EAM (force field) run on NiCo₂PtAl₂ (P4̄m2, No. 115) (remark: doubtful: it relaxed to a cell whose proportions differ from the given one's by over 8%) finished: lowest optical phonon at the zone centre (negative if imaginary) = -48.70 cm⁻¹
MACE-MPA-0 (machine-learned potential) run on ordered Sn₀.₅Si₀.₅C (P4̄m2, No. 115), under biaxial strain of -3% in the (110) plane finished: lowest optical phonon at the zone centre (negative if imaginary) = 192.0 cm⁻¹
DFT-r2SCAN run on PdS (P6₃/mmc, No. 194) finished: lowest optical phonon at the zone centre (negative if imaginary) = 86.27 cm⁻¹
GFN1-xTB (tight binding) run on ordered Ga₀.₇₅Al₀.₂₅As (Cm, No. 8), under biaxial strain of +0.5% in the (001) plane finished: lowest optical phonon at the zone centre (negative if imaginary) = 45.81 cm⁻¹
PET-OMat-S (machine-learned potential) run on TiWO5 (Pm) finished: lowest optical phonon at the zone centre (negative if imaginary) = -367.0 cm⁻¹
MACE-MPA-0 (machine-learned potential) run on ordered YSc₀.₅Al₀.₅N₂ (R3m, No. 160) finished: lowest optical phonon at the zone centre (negative if imaginary) = 111.2 cm⁻¹
DFT-PBE run on AlN (F-43m), -1.6% biaxial strain in the (001) plane finished: lowest optical phonon at the zone centre (negative if imaginary) = 644.5 cm⁻¹, mean electronic relative permittivity = 4.634 [measured: unstrained AlN (zinc blende, F-43m): electronic permittivity 4.2]
PET-MAD-S 1.6+D3(BJ) (machine-learned potential) run on Hg6SeSTe4 (C222) finished: lowest optical phonon at the zone centre (negative if imaginary) = 15.25 cm⁻¹
DFT-PBE run on ordered Sn₀.₅Ge₀.₂₅Si₀.₂₅O₂ (Cmm2, No. 35), under biaxial strain of +1.5% in the (010) plane finished: lowest optical phonon at the zone centre (negative if imaginary) = 139.9 cm⁻¹
DFT (LDA) run on K₄CdP₂ (R3̄m, No. 166), uniaxial [0001] strain of +3%, laterally clamped finished: lowest optical phonon at the zone centre (negative if imaginary) = 56.41 cm⁻¹
PET-MAD-S 1.6 (machine-learned potential) run on Ge2Si9C (P3m1) finished: lowest optical phonon at the zone centre (negative if imaginary) = 61.00 cm⁻¹
DFT-PBE run on TaN (P6̄m2, No. 187), in the WN lattice finished: lowest optical phonon at the zone centre (negative if imaginary) = 550.9 cm⁻¹
optB88-vdW run on NbSe2, sheet, +1% uniaxial strain in its plane, at right angles to a shortest lattice vector finished: lowest optical phonon at the zone centre (negative if imaginary) = 121.7 cm⁻¹
DFT-PBEsol run on ScTlSe₂ (R3̄m, No. 166), -2.4% [0001] uniaxial strain finished: lowest optical phonon at the zone centre (negative if imaginary) = 53.46 cm⁻¹
DFT-PBEsol run on Mg2CdZn2O5 (Imm2) finished: lowest optical phonon at the zone centre (negative if imaginary) = 60.67 cm⁻¹
PET-MAD-S 1.6 (machine-learned potential) run on In₂AlSb₂As (P3m1, No. 156), under biaxial strain of +1.2% in the (0001) plane finished: lowest optical phonon at the zone centre (negative if imaginary) = 30.06 cm⁻¹